r2SCAN+rVV10 run on P-4m2 InGaSb2(100) [zincblende (110)] on P63/mmc BN(0001) finished: work of separation = 0.234 J/m², shortest distance across = 3.63 Å, interface dipole = 0.223 eV